DFT results

Within r2SCAN+rVV10, the band of the twist of CH2 bonded to C and N (mixed with the twist of CH2 bonded to two C; rock of CH2 bonded to C and N; the lower in wavenumber of 2 such; one mode per cell) at the reacting site after the step O-H* + SiMe3(NC4H8) → O-SiMe2(NC4H8)* + CH4 on amorphous SiO₂ slab bearing 4.1 OH per square nanometer of surface (1.5 nm² surface cell) (remark: not checked against measurements; one small patch, and a learned potential made the glass; the product may have lower forms) is found to have an infrared intensity I⊥ (per cell, field perpendicular to the surface plane) of 0.2 km/mol.
Within r2SCAN+rVV10, the band of the bend of SiH bonded to Ge and two Si (mixed with the bend of SiH bonded to three Si; 2 modes per cell) at the reacting site before the step H* + H* → H2(g) (at the two atoms of one dimer (Si-H and Si-H)) on otherwise clean Si0.75Ge0.25(001)-2×1 (2.4 nm² surface cell) (remark: not checked against measurements) is found to have an infrared intensity I⊥ (per cell, field perpendicular to the surface plane) of 0.3 km/mol.
The reaction SnH4(g) → SnH3* + H* (dissociative adsorption; SnH3 goes to the Ge rest atom and H to the Ge adatom) at an adatom and the nearest rest atom (bare Ge and bare Ge) on clean Ge(111)-2×2 with adatoms (1.66 nm² cell) was studied in r2SCAN+rVV10, where its transition-state interatomic distance of the Sn–Ge bond made in the reaction equals 3.12 Å, its transition-state interatomic distance of the H–Ge bond made in the reaction equals 2.01 Å, its TS bond length of the Sn–H bond that is cleaved equals 1.88 Å and its lower bound on the imaginary frequency of the transition state equals 118 cm-1.
Within rev-vdW-DF2, MoO₂Br₂(ads) on Mo₃Si(110) with Si termination and a precoverage of 8.9 Si/nm² (supercell area of 1.35 nm²) (remark: this method missed its lab check on clean surfaces) is found to have an adsorbate binding energy (negative = attractive) of -2.68 eV.
Within rev-vdW-DF2 with HSE06 band edges, C on Sb's site in Al2SbAs (P-4m2) (an ordered alloy, with the pure elements as reservoirs) (remark: not checked against measurements) is found to have a defect formation enthalpy with the Fermi energy at midgap of 0.84 eV and a lowest-formation-energy charge state at midgap of -1 e.
Within r2SCAN+rVV10//rev-vdW-DF2, *CHCHCHCCHCH → *CHCHCCHCCH + *H over Rh(100) (remark: the same calculation in rev-vdW-DF2 missed its lab check) is found to have a barrier height from the adsorbed reactant to the transition state of 0.58 eV.
Within HSE, an Ag substitutional on Ga in GaN (charge +1, spin 3/2, about C3v symmetry, nucleus: Ga with 4 N at 1.93 to 1.95 Å, 3.24 Å from the atom with the most spin, mean of 6 alike) (remark: the isotropic part lacks core polarization) is found to have a gallium-69 contact hyperfine constant of -24.5 MHz and an axial hyperfine coupling constant b of ⁶⁹Ga (with A∥ = a + 2b) of 0.59 MHz.
Within transition-state theory on rev-vdW-DF2//r2SCAN+rVV10, the etch step (*Si)(*SiF)2SiF + H2O(g) → (*Si)(*SiF)2Si(OH) + HF(g) (H2O replacing F) on Si(110), with one F on each top Si atom (1.25 nm² cell) (remark: r2SCAN+rVV10 missed its lab check on barriers) is found to have a log10 of the elementary-step rate per free surface site in s⁻¹ from the gas at p = 1 Torr and T = 25 °C of -10.1, a log10 of the elementary-step rate per free surface site in s⁻¹ from the gas at p = 1 Torr and T = 250 °C of -5.1, a log10 of the elementary-step rate per free surface site in s⁻¹ from the gas at p = 1 Torr and T = 600 °C of -2.3, a log₁₀ of the surface reaction rate constant k (s⁻¹) from the adsorbed state at 25 °C of -5.5, a log₁₀ of the surface reaction rate constant k (s⁻¹) from the adsorbed state at 250 °C of 1.6 and a log₁₀ of the surface reaction rate constant k (s⁻¹) from the adsorbed state at 600 °C of 5.3.
Within rev-vdW-DF2, the elementary step TaBr* → Ta* + Br* on the Al-terminated Al₃Ta(110) surface bearing 6.5 pre-adsorbed Al per nm² (supercell area of 1.4 nm²) (remark: this method puts whole depositions too far uphill; an adsorbed state may be short-lived) is found to have a reaction energy with each species adsorbed separately of 0.74 eV.
Within HSE06-D3(BJ) on r2SCAN+rVV10 geometries, a bilayer of α-In2Se3-type In2S3 (fourfold side up) on α-In2Se3-type In2S3 (fourfold side down) midway between AbBcA BaCcB and AbBcA CbAaC stacking (under +4% biaxial strain, stacking listed bottom to top, anions in uppercase) (remark: not checked against measurements; sensitive to the layer spacing, which this method didn't relax) is found to have a relative stacking energy (AbBcA BaCcB set to zero) of 39.87 meV per unit cell.
An Au substitutional on In in InAs (charge state 0, 2 unpaired spins) was studied in r²SCAN (remark: the host's gap nearly or wholly closes in this functional; sensitive to a small gap between the defect's levels), where its Au–As stretching force constant for the nearest As atom equals 4.5 eV/Å² and its k_stretch(Au–As) for the 2nd–4th closest As atoms to Au equals 3.4 eV/Å².
Within r²SCAN, Ta_Si at the Si core of the Lomer edge dislocation in SiC (F-43m) (Burgers vector 1/2⟨110⟩, line along ⟨110⟩, glide plane (001), core structure: 5/7 ring, one defect per 12.3 Å of line) (remark: the crystal between the cell's cores is strongly sheared) is found to have a nearest-neighbor distance of Ta at the dislocation core, charge state +1 of 2.03 Å, a Loewdin partial charge of the tantalum atom at the dislocation core, for overall defect charge +1 of 1.27 e, a lowest-energy site to core center distance (q = +1) of 1.8 Å and an excess Voronoi volume, in the undecorated dislocation core, of the lowest-energy site for defect charge +1 of 14.5 %.